DFT-HSE06 run on wurtz-stannite GaCd2AgS4, Te on the S site (site 3 of 3), 1 out of 16 finished: a = 8.264 angstrom, cell length b = 7.000 angstrom, lattice constant c = 6.686 angstrom, doped-site bond distance d_avg, averaged over the 4 nearest neighbours = 2.733 angstrom, per-atom volume change ΔV/V0 = 2.117 %
DFT-r2SCAN run on In2CuNiPd (P3m1, no. 156), Ag on the Pd site (next to 4 Cu, 4 In and 3 Ni), x_Ag = 25% finished: a = 4.332 angstrom, lattice constant c = 10.62 angstrom, doped-site bond distance d_avg, averaged over the 11 nearest neighbours = 2.788 angstrom, per-atom volume change ΔV/V0 = 0.945 %
DFT-HSE06 run on Bi2S3O12 (C2/c), Sb substituting for Bi, 1 in 4 finished: a = 17.50 angstrom, cell length b = 6.828 angstrom, lattice constant c = 8.837 angstrom, doped-site bond distance d_avg, averaged over the 9 nearest neighbours = 2.599 angstrom, per-atom volume change ΔV/V0 = 0.678 %
DFT-r2SCAN run on stannite copper zinc germanium selenide, Ga on the Zn site, 1 out of 4 finished: a = 5.619 angstrom, lattice constant c = 11.15 angstrom, doped-site bond distance d_avg, averaged over the 4 nearest neighbours = 2.447 angstrom, per-atom volume change ΔV/V0 = 1.097 %
DFT-r2SCAN run on Ga3Cu4AgCa2 (C222, no. 21), Al on the Ga site (5-fold site), 1 out of 9 finished: a = 5.928 angstrom, cell length b = 5.821 angstrom, lattice constant c = 10.34 angstrom, doped-site bond distance d_avg, averaged over the 5 nearest neighbours = 2.472 angstrom, per-atom volume change ΔV/V0 = 0.191 %
DFT-r2SCAN run on platinum(II) sulfide (P4_2/m, no. 84), Mg on the Pt site (site 3 of 3), 1 out of 16 finished: a = 6.462 angstrom, lattice constant c = 6.668 angstrom, doped-site bond distance d_avg, averaged over the 4 nearest neighbours = 2.498 angstrom, per-atom volume change ΔV/V0 = 1.167 %
DFT-r2SCAN run on Ga4Pt2Ca3 (C2/m, no. 12), Co on the Pt site, 1 out of 6 finished: a = 10.87 angstrom, cell length b = 4.252 angstrom, lattice constant c = 8.774 angstrom, doped-site bond distance d_avg, averaged over the 4 nearest neighbours = 2.355 angstrom, per-atom volume change ΔV/V0 = -0.541 %
DFT-PBEsol run on Rh3Pt2Co2 (Cm, no. 8) finished: a = 4.627 angstrom, cell length b = 2.669 angstrom, lattice constant c = 15.11 angstrom, density = 14.61 g/cm3, average nearest-neighbour interatomic distance = 2.588 angstrom, average distance from Rh to its 12 nearest neighbors = 2.662 angstrom
DFT-r2SCAN run on Ga3Pt4Y2Si (P-4m2, no. 115) finished: a = 4.149 angstrom, lattice constant c = 10.44 angstrom
DFT-r2SCAN run on InAg2AsTe4 (I-4, no. 82), Bi on the As site, 1 out of 4 finished: a = 6.585 angstrom, lattice constant c = 12.72 angstrom, doped-site bond distance d_avg, averaged over the 4 nearest neighbours = 3.027 angstrom, per-atom volume change ΔV/V0 = 1.607 %
r2SCAN+D3(BJ) run on Mo3ZrS8 (P-6m2, no. 187), In on the Mo site (site 2 of 2), 1 out of 9 finished: a = 3.309 angstrom, lattice constant c = 24.48 angstrom, doped-site bond distance d_avg, averaged over the 6 nearest neighbours = 2.629 angstrom, per-atom volume change ΔV/V0 = 2.270 %
r2SCAN+D3(BJ) run on BiSb2Te3 (P-3m1), I substituting for Te (next to 3 Sb), 1 in 18 finished: a = 4.374 angstrom, lattice constant c = 24.17 angstrom, doped-site bond distance d_avg, averaged over the 3 nearest neighbours = 3.245 angstrom, per-atom volume change ΔV/V0 = 1.271 %
DFT-r2SCAN run on cubic perovskite MoBaO3 (Pm-3m, no. 221), Te on the Mo site, x_Te = 25% (remark: doubtful: the cell's symmetry or starting geometry may have kept it from a lower structure) finished: a = 4.109 angstrom, doped-site bond distance d_avg, averaged over the 6 nearest neighbours = 2.116 angstrom, per-atom volume change ΔV/V0 = 5.330 %
r2SCAN+D3(BJ) run on PtSTe (Pm, no. 6), P on the Te site (site 1 of 4), 1 out of 8 finished: a = 6.548 angstrom, cell length b = 3.778 angstrom, lattice constant c = 10.09 angstrom, doped-site bond distance d_avg, averaged over the 3 nearest neighbours = 2.423 angstrom, per-atom volume change ΔV/V0 = -4.766 %
DFT-r2SCAN run on IrMg6 (Cmcm, no. 63), In on the Mg site (next to 1 Ir and 8 Mg), 1 out of 36 finished: a = 8.384 angstrom, cell length b = 7.359 angstrom, lattice constant c = 9.166 angstrom, doped-site bond distance d_avg, averaged over the 9 nearest neighbours = 3.015 angstrom, per-atom volume change ΔV/V0 = -0.013 %
DFT-r2SCAN run on Co2RuW (P4/mmm, no. 123) finished: a = 3.645 angstrom, lattice constant c = 3.692 angstrom
DFT-r2SCAN run on silver zinc tin sulfide (I-4, no. 82), Pb on the Sn site, 1 out of 4 finished: a = 5.820 angstrom, lattice constant c = 10.92 angstrom, doped-site bond distance d_avg, averaged over the 4 nearest neighbours = 2.532 angstrom, per-atom volume change ΔV/V0 = 0.810 %
DFT-r2SCAN run on Mo5WNb6 (Immm, no. 71) finished: a = 4.556 angstrom, cell length b = 6.446 angstrom, lattice constant c = 13.65 angstrom, density = 10.11 g/cm3, average nearest-neighbour interatomic distance = 2.785 angstrom, shortest nearest-neighbor distance = 2.784 angstrom
DFT-r2SCAN run on In2Au3PdCa2 (P3m1, no. 156), Na on the Ca site (14-fold site), 1 out of 8 finished: a = 4.694 angstrom, lattice constant c = 9.085 angstrom, doped-site bond distance d_avg, averaged over the 14 nearest neighbours = 3.235 angstrom, per-atom volume change ΔV/V0 = -0.504 %
DFT-HSE06 run on SrKBr3 (Cmcm, no. 63), Cl on the Br site (next to 2 K and 2 Sr), 1 out of 18 finished: a = 4.465 angstrom, cell length b = 14.65 angstrom, lattice constant c = 11.03 angstrom, doped-site bond distance d_avg, averaged over the 4 nearest neighbours = 3.053 angstrom, per-atom volume change ΔV/V0 = -0.889 %
DFT-r2SCAN run on Pb6SnS7 (R-3), As substituting for S (next to 6 Pb), 1 in 28 finished: a = 11.13 angstrom, lattice constant c = 10.29 angstrom, doped-site bond distance d_avg, averaged over the 6 nearest neighbours = 2.937 angstrom, per-atom volume change ΔV/V0 = -0.379 %
DFT-PBEsol run on Cd2RbCsSb2 (C2/m, no. 12) finished: a = 8.329 angstrom, cell length b = 4.825 angstrom, lattice constant c = 11.28 angstrom, density = 5.033 g/cm3, average nearest-neighbour interatomic distance = 3.167 angstrom, average distance from Rb to its 12 nearest neighbors = 3.882 angstrom
DFT-PBEsol run on AgNi6Fe (P4/mmm, no. 123), Cr on the Fe site, 1 out of 4 finished: a = 3.561 angstrom, lattice constant c = 7.091 angstrom, doped-site bond distance d_avg, averaged over the 12 nearest neighbours = 2.455 angstrom, per-atom volume change ΔV/V0 = -0.086 %
DFT-r2SCAN run on In7Mg2Ba3 (C2/m, no. 12) finished: a = 11.18 angstrom, cell length b = 6.455 angstrom, lattice constant c = 10.50 angstrom
DFT-r2SCAN run on ZnPd4Y2Si3 (P-4m2, no. 115) finished: a = 4.158 angstrom, lattice constant c = 10.01 angstrom
DFT-r2SCAN run on ScYAsTe (R3m, no. 160) finished: a = 4.040 angstrom, lattice constant c = 21.19 angstrom, density = 5.593 g/cm3, average nearest-neighbour interatomic distance = 2.822 angstrom, shortest nearest-neighbor distance = 2.698 angstrom
r2SCAN+rVV10 run on MoWS2Te2 (R3m, no. 160), Bi on the S site (next to 3 Mo), 1 out of 8 finished: a = 3.377 angstrom, lattice constant c = 40.82 angstrom, doped-site bond distance d_avg, averaged over the 3 nearest neighbours = 2.838 angstrom, per-atom volume change ΔV/V0 = 3.027 %
DFT-r2SCAN run on Hf2Rh2Au (P4/mbm) finished: a = 7.416 angstrom, lattice constant c = 3.203 angstrom, density = 14.32 g/cm3, average nearest-neighbour interatomic distance = 2.688 angstrom, shortest nearest-neighbor distance = 2.639 angstrom
DFT-r2SCAN run on NiTi3 (Imm2, no. 44), Al on the Ni site, x_Al = 11.1% finished: a = 2.888 angstrom, cell length b = 8.928 angstrom, lattice constant c = 4.817 angstrom, doped-site bond distance d_avg, averaged over the 6 nearest neighbours = 2.647 angstrom, per-atom volume change ΔV/V0 = 0.976 %
DFT-r2SCAN run on silica (P6_322, no. 182) finished: a = 5.048 angstrom, lattice constant c = 8.567 angstrom; vs lab value: a = 5.01 Å (β-tridymite (intermediate))
DFT-PBEsol run on Ru4SrBa3O12 (Pm, no. 6), Sc on the Ba site (site 2 of 3), 1 out of 6 finished: a = 5.571 angstrom, cell length b = 7.884 angstrom, lattice constant c = 5.607 angstrom, per-atom volume change ΔV/V0 = -1.035 %
DFT-r2SCAN run on PdCo (P3m1, no. 156), Ir on the Co site (site 3 of 3), x_Ir = 16.7% finished: a = 2.684 angstrom, lattice constant c = 12.91 angstrom, doped-site bond distance d_avg, averaged over the 12 nearest neighbours = 2.682 angstrom, per-atom volume change ΔV/V0 = 2.325 %